formula & symmetry & method & result \\
\hline
AgNi2CoF8 & Cmmm & r2SCAN+U & mean on site force constant (Ag) 194 N/m; mean on site force constant (Ni) 204 N/m; mean on site force constant (Co) 228 N/m; mean on site force constant (F) 106 N/m \\
C14 YMg$_2$ & - & r²SCAN & mean on site force constant (Y) 48 N/m; mean on site force constant (Mg) 58 N/m \\
RhSb3 & Im-3 & r²SCAN & mean on site force constant (Rh) 223 N/m; mean on site force constant (Sb) 156 N/m \\
SrAg(SeO$_3$)$_2$ & C2/c, monoclinic & r²SCAN & mean on site force constant (Ag) 200 N/m; mean on site force constant (Sr) 90 N/m; mean on site force constant (Se) 547 N/m; mean on site force constant (O) 215 N/m \\
MgBeS$_2$ & I$\bar{4}$2d, tetragonal & r²SCAN & mean on site force constant (Mg) 120 N/m; mean on site force constant (Be) 124 N/m; mean on site force constant (S) 156 N/m \\
V$_2$S$_3$ & P$\bar{1}$, triclinic & r²SCAN & mean on site force constant (V) 142 N/m; mean on site force constant (S) 150 N/m \\
monoclinic GaTe & - & r2SCAN+rVV10 & mean on site force constant (Ga) 131 N/m; mean on site force constant (Te) 108 N/m \\
Sc2O2S & P63/mmc & r²SCAN & mean on site force constant (Sc) 215 N/m; mean on site force constant (O) 193 N/m; mean on site force constant (S) 139 N/m \\
Ca3MgS4 & P4/mmm & r²SCAN & mean on site force constant (Ca) 101 N/m; mean on site force constant (Mg) 41 N/m; mean on site force constant (S) 96 N/m \\
quadruple perovskite Fe4Cu3DyO12 & Im-3 & r2SCAN+U & mean on site force constant (Dy) 107 N/m; mean on site force constant (Cu) 360 N/m; mean on site force constant (Fe) 245 N/m; mean on site force constant (O) 206 N/m \\
Ruddlesden-Popper Sr$_3$Fe$_2$O$_6$ & I4/mmm, tetragonal & r2SCAN+U & mean on site force constant (Sr) 119 N/m; mean on site force constant (Fe) 293 N/m; mean on site force constant (O) 152 N/m \\
GeS & P2$_1$/m, monoclinic & r2SCAN+rVV10 & mean on site force constant (Ge) 107 N/m; mean on site force constant (S) 108 N/m \\
ordered W$_{0.75}$Mo$_{0.25}$ & Fm$\bar{3}$m, cubic & r²SCAN & mean on site force constant (W) 289 N/m; mean on site force constant (Mo) 279 N/m \\
K$_2$MnU$_3$O$_{11}$ & R$\bar{3}$c, rhombohedral & r2SCAN+U & mean on site force constant (K) 43 N/m; mean on site force constant (Mn) 104 N/m; mean on site force constant (U) 616 N/m; mean on site force constant (O) 166 N/m \\
Cu$_4$ZrTe$_4$ & I$\bar{4}$2m, tetragonal & r2SCAN+rVV10 & mean on site force constant (Cu) 63 N/m; mean on site force constant (Zr) 227 N/m; mean on site force constant (Te) 135 N/m \\
sanguite (KCuCl$_3$) & - & r2SCAN+rVV10 & mean on site force constant (K) 29 N/m; mean on site force constant (Cu) 131 N/m; mean on site force constant (Cl) 72 N/m \\
TiS & P$\bar{6}$m2, hexagonal & r²SCAN & mean on site force constant (Ti) 209 N/m; mean on site force constant (S) 194 N/m \\
SnGeVO$_6$ & P4$_2$nm, tetragonal & r2SCAN+U & mean on site force constant (Sn) 431 N/m; mean on site force constant (Ge) 370 N/m; mean on site force constant (V) 365 N/m; mean on site force constant (O) 254 N/m \\
half-Heusler ScPdBi & F-43m & r²SCAN & mean on site force constant (Sc) 97 N/m; mean on site force constant (Pd) 112 N/m; mean on site force constant (Bi) 140 N/m \\
Zn$_3$ScGaO$_6$ & R3m, rhombohedral & r²SCAN & mean on site force constant (Zn) 175 N/m; mean on site force constant (Sc) 227 N/m; mean on site force constant (Ga) 333 N/m; mean on site force constant (O) 211 N/m \\
SrLaAlO4 & I4mm & r²SCAN & mean on site force constant (Sr) 153 N/m; mean on site force constant (La) 209 N/m; mean on site force constant (Al) 299 N/m; mean on site force constant (O) 176 N/m \\
ZnMnGa$_4$Se$_8$ & P$\bar{4}$, tetragonal & r2SCAN+rVV10 & mean on site force constant (Zn) 94 N/m; mean on site force constant (Mn) 110 N/m; mean on site force constant (Ga) 158 N/m; mean on site force constant (Se) 134 N/m \\
Ca$_2$VO$_3$ & Immm, orthorhombic & r2SCAN+U & mean on site force constant (Ca) 177 N/m; mean on site force constant (V) 161 N/m; mean on site force constant (O) 146 N/m \\
double perovskite Sr$_2$MgOsO$_6$ & - & r²SCAN & mean on site force constant (Sr) 83 N/m; mean on site force constant (Mg) 173 N/m; mean on site force constant (Os) 756 N/m; mean on site force constant (O) 190 N/m \\